Calculated properties

Within r²SCAN+rVV10, the (11-20) surface of Ca2AsI (R-3m) (10.8 Å film) is found to have an E_surf of 0.86 J/m². Within r²SCAN+rVV10, the neutral Sn vacancy in MoSnSe4 (Cm, no. 8) (36 atoms/cell) is found to have a density of states within about 0.4 eV of the Fermi energy of 0.472 states/eV per atom. the SnRuLa (001) surface (C2/m, no. 12) (slab thickness = 9.9 Å) was studied in PET-OMAD-S (machine-learned potential), where its E_surf equals 0.72 J/m². Within HSE06, the Ti5O2 (001) surface (C2/c, no. 15) (slab thickness = 10.7 Å) is found to have a density of states within about 0.2 eV of the Fermi energy of 0.399 states/eV per atom.